DFT results

With r2SCAN+rVV10, we obtain for cubic lithium astatide [F-43m, No. 216] a relative energy of the rock-salt structure of -10 meV/atom.